Relaxed structures from a DFT study of an O vacancy near the interface of SiO2 on the polar faces of 4H-SiC

They can include metastable forms and reference structures, such as a clean host or a free molecule. Learned potentials proposed many of the starting structures, and made any amorphous part.

A reaction's end (C91FH9O62Si120), relaxed in r2SCAN:
283
Lattice="11.0972 0 0 -0.4268 11.089 0 -0.8096 0.6209 25.9901" pbc="T T T"
C 4.076 4.649 0.498
C 4.947 1.647 0.631
C 3.179 7.635 0.612
C 7.976 1.054 0.725
C 0.985 5.314 0.723
C 6.17 6.876 0.692
C 8.286 9.044 0.682
C 2.331 10.571 0.749
C 10.866 0.121 0.753
C 1.9 2.393 0.75
C 10.028 3.063 0.778
C 7.046 3.901 0.77
C 9.195 6.079 0.807
C 0.194 8.298 0.794
C 5.319 9.827 0.767
Si 3.64 2.91 1.222
Si 2.767 5.864 1.164
Si 6.61 2.186 1.338
Si 5.752 5.142 1.287
Si 7.865 7.336 1.34
Si 4.888 8.096 1.32
Si 1.906 8.828 1.332
Si 7.047 10.333 1.261
Si 4.048 11.054 1.348
Si 1.473 0.671 1.371
Si 0.62 3.589 1.376
Si 8.751 4.328 1.383
Si -0.213 6.596 1.43
Si 9.994 9.51 1.365
Si 9.648 1.375 1.485
C 2.763 5.85 3.12
C 6.606 2.157 3.227
C 3.633 2.905 3.154
C 5.74 5.119 3.188
C 7.887 7.328 3.224
C 4.888 8.079 3.206
C 1.916 8.811 3.223
C 10.01 9.527 3.249
C 7.045 10.319 3.183
C 4.047 11.043 3.23
C 1.481 0.674 3.252
C 9.614 1.394 3.321
C 0.632 3.616 3.255
C 8.748 4.363 3.256
C -0.21 6.578 3.283
Si 3.197 1.184 3.849
Si 5.322 3.393 3.835
Si 2.353 4.131 3.815
Si 7.45 5.601 3.847
Si 4.46 6.348 3.817
Si 1.508 7.078 3.846
Si 6.602 8.577 3.829
Si 6.182 0.435 3.853
Si 0.222 1.901 3.914
Si 8.31 2.638 3.883
Si 10.457 4.849 3.886
Si 9.592 7.811 3.882
Si 3.618 9.313 3.857
Si 0.63 10.031 3.872
Si 8.737 10.756 3.891
C 6.18 0.419 5.748
C 5.324 3.383 5.738
C 2.354 4.127 5.73
C 7.452 5.598 5.74
C 4.464 6.346 5.724
C 1.504 7.075 5.744
C 6.599 8.568 5.731
C 3.195 1.174 5.754
C 0.212 1.899 5.79
C 8.307 2.633 5.765
C 10.453 4.851 5.766
C 9.594 7.809 5.766
C 3.618 9.306 5.754
C 0.632 10.031 5.769
C 8.734 10.757 5.773
Si 1.493 0.669 6.401
Si 9.589 1.397 6.383
Si 6.595 2.139 6.375
Si 3.624 2.894 6.385
Si 0.651 3.63 6.379
Si 8.737 4.363 6.37
Si 5.74 5.113 6.359
Si 2.773 5.846 6.38
Si -0.206 6.58 6.37
Si 7.874 7.329 6.36
Si 4.894 8.069 6.37
Si 1.918 8.8 6.388
Si 10.021 9.533 6.396
Si 7.025 10.279 6.393
Si 4.047 11.027 6.388
C 8.738 4.357 8.247
C 5.735 5.112 8.244
C -0.204 6.582 8.247
C 7.87 7.332 8.238
C 1.49 0.668 8.293
C 9.586 1.39 8.257
C 6.589 2.126 8.26
C 3.624 2.884 8.287
C 0.654 3.627 8.258
C 2.769 5.841 8.281
C 4.895 8.063 8.268
C 1.917 8.796 8.281
C 10.021 9.535 8.282
C 7.023 10.279 8.287
C 4.044 11.019 8.287
Si 6.999 3.857 8.841
Si 9.17 6.114 8.829
Si 7.883 0.917 8.917
Si 4.892 1.647 8.945
Si 1.919 2.399 8.926
Si 10.047 3.106 8.85
Si 4.042 4.607 8.922
Si 1.062 5.346 8.913
Si 6.172 6.83 8.894
Si 3.197 7.563 8.922
Si 0.208 8.3 8.905
Si 8.306 9.045 8.905
Si 5.316 9.782 8.928
Si 2.343 10.521 8.923
Si -0.654 11.265 8.91
C 10.056 3.093 10.711
C 6.988 3.845 10.693
C 9.166 6.116 10.678
C 7.885 0.92 10.828
C 1.915 2.403 10.832
C 4.044 4.602 10.832
C 1.057 5.339 10.825
C 6.172 6.826 10.795
C 3.2 7.56 10.832
C 0.204 8.292 10.797
C 8.304 9.041 10.801
C 5.316 9.776 10.836
C 2.339 10.518 10.816
C -0.659 11.27 10.804
C 4.888 1.639 10.88
Si 8.736 4.35 11.108
Si 1.482 0.669 11.418
Si 5.776 5.088 11.404
Si -0.255 6.558 11.402
Si 7.888 7.296 11.399
Si 1.907 8.793 11.435
Si 10.022 9.537 11.404
Si 7.028 10.275 11.446
Si 9.594 1.423 11.454
Si 6.612 2.16 11.462
Si 3.609 2.89 11.507
Si 0.609 3.616 11.458
Si 2.77 5.834 11.47
Si 4.906 8.053 11.48
Si 4.033 10.985 11.508
C 8.74 4.333 12.832
C 1.487 0.666 13.277
C 5.819 5.073 13.288
C -0.29 6.528 13.301
C 7.904 7.267 13.299
C 1.886 8.784 13.313
C 10.024 9.55 13.274
C 7.029 10.273 13.33
C 9.591 1.449 13.431
C 6.624 2.172 13.397
C 0.568 3.615 13.407
C 2.785 5.841 13.383
C 4.921 8.039 13.428
C 3.589 2.902 13.463
C 4.033 10.957 13.454
Si 7.641 5.433 13.811
Si 8.36 2.875 13.892
Si 10.2 4.788 13.854
Si 1.415 7.058 13.902
Si 9.597 7.811 13.871
Si 0.624 10.034 13.897
Si 8.737 10.774 13.926
Si 6.192 0.422 13.995
Si 3.173 1.132 13.982
Si 0.232 1.864 13.993
Si 5.347 3.405 13.982
Si 2.253 4.164 14.045
Si 4.557 6.284 13.955
Si 6.663 8.523 13.97
Si 3.555 9.171 14.094
C 8.735 4.416 15.155
H 1.214 7.134 15.337
O 9.527 7.955 15.508
O 0.681 10.198 15.545
O 6.193 0.472 15.615
O 2.964 1.013 15.617
O 5.468 3.626 15.611
O 4.78 6.154 15.59
O 6.978 8.583 15.605
O 8.748 10.531 15.556
O 0.435 1.646 15.657
O 2.005 4.362 15.67
O 3.321 8.787 15.71
Si 8.475 9.032 16.135
Si 1.534 0.532 16.235
H 8.724 4.475 16.239
Si 5.163 4.9 16.563
H 10.339 1.746 16.936
Si 2.339 5.028 17.115
O 2.188 6.633 17.068
Si 2.935 8.076 17.148
Si 6.064 0.423 17.217
F 7.521 2.653 17.365
O 3.855 4.586 17.463
O 4.964 1.541 17.684
O 6.279 5.22 17.688
O 8.671 9.051 17.713
O 5.165 10.026 17.661
H 7.377 0.471 17.831
O 9.873 1.53 17.761
O 1.217 11.483 17.838
O 4.262 7.712 18.012
O 1.991 9.037 18.056
O 1.475 4.427 18.342
Si 8.74 2.463 18.373
O 9.206 4.001 18.563
Si 5.266 8.778 18.677
O 8.999 6.665 18.839
O 6.673 8.033 18.948
Si 1.434 10.279 18.936
Si 8.287 8.116 18.967
Si 4.598 2.165 19.138
Si 5.961 4.963 19.295
O 3.035 2.549 19.376
O 5.51 3.428 19.504
Si 8.872 5.225 19.566
O 0 10.014 19.631
O 8.222 1.746 19.731
Si 1.902 3.652 19.712
H 4.965 5.876 19.841
O 5.034 0.98 20.143
O 7.355 5.124 20.109
O 4.759 9.322 20.107
O 2.476 10.599 20.161
O 0.532 2.997 20.301
O 8.819 8.827 20.304
Si 4.037 10.655 20.661
O 9.912 5.035 20.783
Si 10.009 9.799 20.81
O 2.437 4.684 20.88
Si 8.663 1.335 21.24
O 9.281 11.175 21.266
Si -0.482 3.693 21.382
O 1.062 6.758 21.75
O 9.48 2.63 21.789
O -0.327 9.057 22.04
O 7.322 1.014 22.12
Si 1.686 5.317 22.183
O 4.51 10.701 22.212
O 0.476 4.272 22.576
Si 0.172 7.692 22.735
Si 5.63 11.57 23.021
O 9.966 6.828 23.201
O 2.584 5.611 23.497
O 5.233 1.61 23.806
O 1.123 7.996 24.018
O 8.858 4.479 24.098
O 4.082 3.724 24.202
O 6.202 10.699 24.244
O 9.791 2.047 24.317
O 5.12 5.998 24.316
O 3.94 8.177 24.259
O 6.68 8.278 24.268
O 2.427 10.14 24.335
O 8.733 10.389 24.319
O 0.021 11.243 24.323
O 2.633 1.598 24.356
Si 9.606 5.902 24.468
Si 3.702 5.209 24.603
Si 4.084 2.228 24.734
Si 2.447 8.578 24.75
Si 5.335 7.529 24.814
Si 7.327 9.702 24.813
Si 1.519 11.332 24.897
Si 9.655 11.638 24.878
Si 8.819 3.138 25.04
O 7.464 2.158 25.316
O -0.074 5.699 25.279
O 8.554 6.779 25.348
H 1.007 3.024 25.645
H 6.271 4.511 25.666
H -0.635 8.869 25.689
H 4.479 10.46 25.663

A reaction's end (C91FH9O62Si120), relaxed in r2SCAN:
283
Lattice="11.0972 0 0 -0.4268 11.089 0 -0.8096 0.6209 25.9901" pbc="T T T"
C 4.042 4.629 0.493
C 3.156 7.622 0.615
C 7.946 1.035 0.733
C 4.913 1.631 0.652
C 0.958 5.297 0.719
C 6.143 6.857 0.688
C 8.265 9.018 0.702
C 10.835 0.109 0.757
C 1.872 2.379 0.757
C 10 3.047 0.778
C 7.02 3.886 0.767
C 9.173 6.063 0.809
C 0.172 8.287 0.796
C 5.286 9.813 0.787
C 2.302 10.558 0.754
Si 3.611 2.896 1.234
Si 2.741 5.85 1.161
Si 6.583 2.172 1.342
Si 5.723 5.125 1.281
Si 7.841 7.314 1.346
Si 4.864 8.081 1.325
Si 1.885 8.816 1.336
Si 7.02 10.316 1.266
Si 1.445 0.659 1.375
Si 0.592 3.576 1.378
Si 8.726 4.314 1.382
Si -0.236 6.582 1.428
Si 9.972 9.496 1.372
Si 4.018 11.04 1.363
Si 9.62 1.362 1.49
C 2.746 5.844 3.119
C 6.59 2.152 3.23
C 3.614 2.9 3.161
C 5.723 5.111 3.186
C 7.87 7.318 3.229
C 4.873 8.071 3.211
C 1.902 8.806 3.226
C 7.03 10.312 3.187
C 4.029 11.037 3.241
C 1.463 0.669 3.256
C 9.598 1.389 3.326
C 0.614 3.61 3.257
C 8.731 4.357 3.256
C -0.224 6.573 3.282
C 9.997 9.522 3.254
Si 5.306 3.389 3.838
Si 2.337 4.128 3.817
Si 7.434 5.595 3.848
Si 4.446 6.342 3.818
Si 1.495 7.074 3.846
Si 6.588 8.572 3.831
Si 6.168 0.431 3.857
Si 3.181 1.181 3.855
Si 0.207 1.897 3.916
Si 8.295 2.634 3.885
Si 10.442 4.846 3.886
Si 9.579 7.805 3.882
Si 3.604 9.308 3.862
Si 0.617 10.028 3.876
Si 8.723 10.752 3.894
C 5.318 3.387 5.741
C 2.349 4.131 5.731
C 7.446 5.601 5.741
C 4.459 6.349 5.725
C 1.499 7.08 5.744
C 6.594 8.572 5.733
C 6.175 0.424 5.752
C 3.189 1.179 5.759
C 0.206 1.902 5.792
C 8.301 2.637 5.767
C 10.448 4.855 5.765
C 9.589 7.813 5.765
C 3.613 9.31 5.758
C 0.627 10.035 5.772
C 8.729 10.76 5.776
Si 1.489 0.675 6.403
Si 9.585 1.401 6.385
Si 6.591 2.145 6.378
Si 3.62 2.9 6.387
Si 0.647 3.635 6.378
Si 8.733 4.368 6.37
Si 5.735 5.118 6.36
Si 2.769 5.851 6.38
Si -0.21 6.585 6.368
Si 7.87 7.334 6.36
Si 4.891 8.074 6.371
Si 1.915 8.806 6.389
Si 10.016 9.538 6.396
Si 7.02 10.285 6.394
Si 4.044 11.034 6.391
C 8.743 4.371 8.246
C 5.739 5.124 8.245
C -0.198 6.595 8.244
C 7.874 7.346 8.237
C 1.497 0.682 8.294
C 9.591 1.403 8.257
C 6.594 2.14 8.263
C 3.629 2.897 8.289
C 0.66 3.64 8.256
C 2.774 5.854 8.28
C 4.9 8.078 8.269
C 1.923 8.812 8.282
C 10.025 9.547 8.28
C 7.026 10.293 8.288
C 4.05 11.035 8.291
Si 10.054 3.121 8.847
Si 7.006 3.872 8.842
Si 9.177 6.128 8.825
Si 7.888 0.932 8.919
Si 1.926 2.414 8.929
Si 4.049 4.621 8.923
Si 1.068 5.359 8.91
Si 6.178 6.844 8.891
Si 3.204 7.579 8.919
Si 0.215 8.314 8.9
Si 8.31 9.061 8.904
Si 5.323 9.799 8.93
Si 2.352 10.538 8.927
Si -0.646 11.279 8.907
Si 4.899 1.665 8.95
C 10.073 3.114 10.705
C 7.004 3.867 10.693
C 9.183 6.14 10.673
C 7.9 0.942 10.83
C 1.931 2.427 10.837
C 4.059 4.625 10.832
C 1.072 5.359 10.82
C 6.186 6.847 10.79
C 3.214 7.584 10.827
C 0.219 8.314 10.791
C 8.316 9.067 10.801
C 5.33 9.803 10.841
C 2.36 10.544 10.823
C -0.639 11.29 10.796
C 4.906 1.669 10.887
Si 8.754 4.372 11.104
Si 1.5 0.694 11.422
Si 9.617 1.445 11.446
Si 5.792 5.11 11.402
Si -0.235 6.579 11.396
Si 7.904 7.319 11.388
Si 1.923 8.818 11.428
Si 10.04 9.561 11.389
Si 7.04 10.303 11.45
Si 6.634 2.186 11.472
Si 3.624 2.918 11.517
Si 0.623 3.638 11.459
Si 2.784 5.86 11.46
Si 4.922 8.076 11.473
Si 4.057 11.021 11.518
C 8.764 4.356 12.825
C 1.513 0.697 13.281
C 5.84 5.105 13.285
C -0.256 6.558 13.295
C 7.927 7.296 13.283
C 1.911 8.818 13.305
C 10.052 9.573 13.263
C 7.048 10.304 13.348
C 9.621 1.469 13.399
C 6.661 2.209 13.406
C 0.585 3.644 13.41
C 2.804 5.877 13.366
C 4.943 8.072 13.418
C 3.612 2.942 13.488
C 4.072 11.009 13.473
Si 7.668 5.463 13.802
Si 9.624 7.832 13.84
Si 8.404 2.905 13.916
Si 10.218 4.822 13.852
Si 4.573 6.315 13.936
Si 1.446 7.093 13.903
Si 0.653 10.065 13.894
Si 8.77 10.787 13.883
Si 6.231 0.48 14.048
Si 3.193 1.17 14.003
Si 0.251 1.892 14.001
Si 5.384 3.438 13.987
Si 2.262 4.214 14.047
Si 6.687 8.545 13.961
Si 3.587 9.233 14.06
C 8.75 4.478 15.141
H 1.278 7.167 15.35
O 9.572 7.986 15.472
O 0.688 10.225 15.542
O 2.967 1.049 15.636
O 5.553 3.652 15.625
O 4.781 6.176 15.572
O 7.014 8.593 15.597
O 8.775 10.55 15.572
O 6.276 0.586 15.681
O 0.429 1.667 15.664
O 1.972 4.502 15.657
O 3.35 8.937 15.672
F 8.704 1.83 15.918
H 8.945 0.869 15.968
Si 8.506 9.005 16.144
Si 1.527 0.564 16.237
H 8.739 4.519 16.227
Si 5.164 4.929 16.546
Si 2.372 5.133 17.101
O 2.427 6.749 17.119
Si 3.077 8.242 17.129
Si 6.381 0.812 17.297
O 3.848 4.554 17.405
H 10.303 1.69 17.603
O 6.208 5.311 17.711
O 8.751 8.899 17.708
O 4.975 1.498 17.79
O 4.528 8.161 17.825
O 1.167 11.508 17.844
O 6.098 10.364 17.864
O 2.075 9.116 18.052
O 9.682 1.252 18.192
O 1.462 4.563 18.314
Si 8.215 1.944 18.41
O 8.428 3.591 18.439
O 8.856 6.34 18.586
Si 5.582 9.049 18.657
Si 8.378 7.866 18.905
Si 1.446 10.314 18.943
O 6.774 8.031 19.066
Si 4.532 2.218 19.178
O 2.958 2.564 19.217
Si 5.806 5.069 19.305
Si 8.58 4.929 19.378
O 5.392 3.524 19.493
Si 1.853 3.658 19.619
O 0.03 9.986 19.635
H 4.777 5.985 19.785
O 7.825 1.405 19.898
O 4.857 9.569 19.992
O 0.52 2.896 20.135
O 7.181 5.212 20.149
O 9.118 8.396 20.228
O 2.475 10.633 20.175
O 4.891 1.17 20.345
O 9.736 4.689 20.473
Si 4.024 10.75 20.691
Si 10.044 9.603 20.773
O 2.389 4.597 20.856
Si -0.561 3.485 21.204
O 9.095 10.844 21.205
Si 8.565 1.067 21.286
O 9.52 2.329 21.666
O 1.019 6.659 21.736
Si 1.588 5.191 22.145
O -0.26 9.005 22.059
O 4.479 10.631 22.244
O 7.333 0.866 22.33
O 0.325 4.168 22.407
Si 0.181 7.618 22.74
Si 5.571 11.47 23.118
O 9.953 6.778 23.194
O 2.465 5.426 23.492
O 5.175 1.526 23.867
O 1.145 7.904 24.017
O 8.808 4.457 24.098
O 4.12 3.69 24.229
O 9.753 2.035 24.309
O 5.026 5.994 24.285
O 3.926 8.202 24.26
O 6.673 8.219 24.273
O 2.36 10.121 24.327
O 8.668 10.385 24.326
O -0.029 11.226 24.331
O 2.581 1.597 24.375
O 6.092 10.598 24.361
Si 9.576 5.869 24.468
Si 3.639 5.158 24.588
Si 4.043 2.199 24.765
Si 5.3 7.508 24.808
Si 2.427 8.565 24.754
Si 7.296 9.649 24.843
Si 1.471 11.321 24.902
Si 9.605 11.626 24.882
Si 8.781 3.118 25.041
O 7.434 2.129 25.322
O -0.105 5.656 25.278
O 8.546 6.767 25.352
H 0.983 3.013 25.652
H 6.241 4.492 25.662
H -0.656 8.862 25.69
H 4.44 10.447 25.686

A reaction's end (C91FH9O62Si120), relaxed in r2SCAN:
283
Lattice="11.0972 0 0 -0.4268 11.089 0 -0.8096 0.6209 25.9901" pbc="T T T"
C 4.076 4.656 0.497
C 4.947 1.655 0.631
C 3.179 7.641 0.61
C 7.977 1.06 0.725
C 0.986 5.32 0.723
C 6.17 6.882 0.691
C 8.286 9.05 0.682
C 2.332 10.576 0.749
C 10.867 0.125 0.756
C 1.9 2.398 0.75
C 10.029 3.068 0.781
C 7.047 3.907 0.77
C 9.196 6.085 0.806
C 0.194 8.304 0.794
C 5.32 9.833 0.767
Si 3.64 2.916 1.222
Si 2.767 5.87 1.164
Si 6.61 2.192 1.336
Si 5.753 5.148 1.286
Si 7.866 7.342 1.338
Si 4.888 8.102 1.318
Si 1.907 8.833 1.332
Si 7.048 10.339 1.26
Si 4.049 11.06 1.347
Si 1.474 0.676 1.371
Si 0.621 3.595 1.376
Si 8.752 4.334 1.382
Si -0.213 6.601 1.43
Si 9.994 9.515 1.365
Si 9.649 1.379 1.485
C 2.764 5.856 3.12
C 6.607 2.163 3.226
C 3.633 2.91 3.154
C 5.741 5.124 3.187
C 7.888 7.333 3.224
C 4.889 8.085 3.205
C 1.917 8.816 3.223
C 10.011 9.532 3.249
C 7.047 10.324 3.182
C 4.049 11.048 3.23
C 1.482 0.68 3.252
C 9.615 1.399 3.322
C 0.633 3.621 3.256
C 8.748 4.368 3.256
C -0.209 6.583 3.283
Si 3.198 1.189 3.848
Si 5.323 3.398 3.834
Si 2.354 4.137 3.815
Si 7.451 5.606 3.846
Si 4.461 6.353 3.816
Si 1.509 7.083 3.845
Si 6.603 8.582 3.827
Si 6.183 0.44 3.852
Si 0.224 1.906 3.913
Si 8.311 2.643 3.882
Si 10.458 4.855 3.885
Si 9.593 7.815 3.881
Si 3.619 9.318 3.856
Si 0.631 10.036 3.872
Si 8.738 10.761 3.89
C 6.181 0.424 5.748
C 5.325 3.388 5.738
C 2.356 4.132 5.729
C 7.453 5.603 5.74
C 4.465 6.351 5.723
C 1.505 7.08 5.743
C 6.6 8.572 5.73
C 3.197 1.179 5.754
C 0.213 1.903 5.789
C 8.308 2.638 5.764
C 10.455 4.856 5.765
C 9.595 7.814 5.765
C 3.619 9.311 5.753
C 0.633 10.035 5.769
C 8.735 10.761 5.773
Si 1.494 0.674 6.399
Si 9.59 1.401 6.382
Si 6.597 2.144 6.374
Si 3.625 2.899 6.383
Si 0.652 3.635 6.378
Si 8.738 4.367 6.368
Si 5.741 5.118 6.358
Si 2.775 5.85 6.379
Si -0.205 6.584 6.369
Si 7.875 7.334 6.359
Si 4.896 8.073 6.368
Si 1.92 8.804 6.387
Si 10.022 9.537 6.395
Si 7.026 10.284 6.391
Si 4.049 11.032 6.386
C 8.74 4.362 8.247
C 5.736 5.116 8.244
C -0.203 6.585 8.247
C 7.871 7.336 8.237
C 1.492 0.672 8.291
C 9.588 1.395 8.255
C 6.591 2.13 8.259
C 3.626 2.888 8.286
C 0.655 3.632 8.257
C 2.77 5.845 8.28
C 4.896 8.067 8.267
C 1.919 8.8 8.28
C 10.022 9.539 8.281
C 7.024 10.283 8.286
C 4.046 11.023 8.286
Si 10.049 3.111 8.848
Si 7.001 3.862 8.84
Si 9.171 6.118 8.828
Si 7.884 0.921 8.915
Si 4.893 1.651 8.943
Si 1.921 2.403 8.925
Si 4.044 4.611 8.921
Si 1.063 5.35 8.912
Si 6.173 6.834 8.893
Si 3.199 7.567 8.922
Si 0.21 8.304 8.903
Si 8.307 9.049 8.904
Si 5.318 9.786 8.926
Si 2.344 10.525 8.92
Si -0.653 11.269 8.908
C 10.058 3.098 10.709
C 6.99 3.849 10.693
C 9.167 6.12 10.678
C 7.887 0.923 10.826
C 1.917 2.407 10.832
C 4.046 4.606 10.832
C 1.06 5.343 10.824
C 6.173 6.829 10.795
C 3.202 7.563 10.833
C 0.205 8.295 10.795
C 8.305 9.044 10.8
C 5.318 9.779 10.835
C 2.34 10.521 10.813
C -0.657 11.274 10.801
C 4.889 1.642 10.877
Si 8.738 4.355 11.108
Si 1.484 0.672 11.416
Si 5.778 5.091 11.404
Si -0.253 6.561 11.401
Si 7.889 7.3 11.4
Si 1.908 8.796 11.433
Si 10.024 9.541 11.4
Si 7.029 10.279 11.443
Si 9.597 1.428 11.45
Si 6.614 2.163 11.458
Si 3.611 2.893 11.506
Si 0.611 3.62 11.456
Si 2.772 5.838 11.47
Si 4.908 8.056 11.481
Si 4.032 10.987 11.502
C 8.741 4.337 12.832
C 1.49 0.668 13.274
C 5.82 5.075 13.288
C -0.289 6.53 13.301
C 7.904 7.271 13.302
C 1.885 8.786 13.311
C 10.026 9.554 13.268
C 7.03 10.278 13.329
C 9.595 1.454 13.424
C 6.626 2.173 13.393
C 0.57 3.619 13.404
C 2.787 5.845 13.384
C 4.925 8.042 13.432
C 4.031 10.957 13.446
C 3.592 2.904 13.465
Si 7.642 5.435 13.813
Si 8.364 2.875 13.887
Si 10.202 4.789 13.855
Si 1.415 7.06 13.901
Si 9.599 7.816 13.867
Si 0.624 10.037 13.895
Si 8.742 10.781 13.919
Si 6.188 0.424 13.976
Si 3.174 1.133 13.981
Si 0.237 1.869 13.991
Si 5.351 3.407 13.981
Si 2.255 4.167 14.044
Si 4.56 6.286 13.958
Si 6.667 8.53 13.977
Si 3.553 9.17 14.092
C 8.732 4.408 15.158
H 1.212 7.137 15.336
O 9.531 7.965 15.501
O 0.679 10.204 15.543
O 8.761 10.545 15.546
O 6.159 0.479 15.602
O 2.975 1.002 15.618
O 0.452 1.659 15.65
O 5.491 3.624 15.613
O 4.79 6.151 15.592
O 6.986 8.607 15.614
O 2.007 4.361 15.669
O 3.313 8.785 15.707
Si 8.492 9.051 16.136
Si 1.533 0.536 16.235
H 8.723 4.463 16.243
Si 5.169 4.897 16.566
H 10.362 1.865 16.987
Si 2.34 5.025 17.114
O 2.188 6.63 17.064
Si 2.922 8.077 17.147
Si 5.539 11.497 17.18
H 7.528 2.648 17.454
O 3.858 4.581 17.458
O 5.024 1.623 17.683
O 6.285 5.199 17.695
O 8.724 9.066 17.706
O 5.015 10.064 17.672
O 9.9 1.621 17.8
O 1.228 11.485 17.837
F 6.996 11.457 17.804
O 4.253 7.715 18.01
O 1.974 9.031 18.059
O 1.479 4.427 18.34
Si 8.673 2.495 18.353
O 9.147 4.054 18.534
Si 5.237 8.8 18.672
O 8.989 6.706 18.862
O 6.673 8.103 18.886
Si 1.428 10.281 18.939
Si 8.289 8.161 18.961
Si 4.61 2.195 19.157
Si 5.962 4.988 19.311
O 3.044 2.561 19.38
O 5.511 3.455 19.55
Si 8.858 5.253 19.566
O -0.005 10.03 19.637
Si 1.903 3.663 19.717
O 8.231 1.822 19.773
H 4.953 5.909 19.818
O 5.039 0.974 20.112
O 7.342 5.182 20.133
O 4.76 9.322 20.119
O 2.478 10.6 20.16
O 0.54 3.01 20.313
O 8.792 8.879 20.306
Si 4.037 10.662 20.661
O 9.909 5.042 20.773
Si 9.999 9.83 20.816
O 2.442 4.704 20.875
Si 8.673 1.373 21.256
O 9.29 11.209 21.283
Si -0.48 3.711 21.386
O 1.067 6.783 21.743
O 9.5 2.651 21.833
O -0.341 9.069 22.039
O 7.331 1.038 22.139
Si 1.691 5.341 22.178
O 4.513 10.729 22.209
O 0.48 4.303 22.574
Si 0.168 7.708 22.73
Si 5.637 11.588 23.026
O 9.969 6.835 23.199
O 2.592 5.635 23.491
O 5.236 1.623 23.815
O 1.12 8.01 24.016
O 8.859 4.488 24.103
O 4.068 3.732 24.199
O 6.198 10.702 24.245
O 9.801 2.056 24.33
O 5.123 6.002 24.318
O 3.941 8.181 24.258
O 6.681 8.283 24.268
O 2.433 10.147 24.336
O 8.731 10.398 24.32
O 0.021 11.242 24.326
O 2.631 1.603 24.356
Si 9.611 5.91 24.467
Si 3.7 5.219 24.6
Si 4.08 2.237 24.735
Si 2.448 8.584 24.748
Si 5.336 7.534 24.814
Si 7.326 9.709 24.813
Si 1.52 11.336 24.897
Si 9.657 11.642 24.881
Si 8.823 3.145 25.042
O 7.468 2.163 25.316
O -0.07 5.705 25.279
O 8.562 6.79 25.348
H 1.007 3.03 25.645
H 6.272 4.517 25.665
H -0.635 8.874 25.689
H 4.48 10.467 25.663
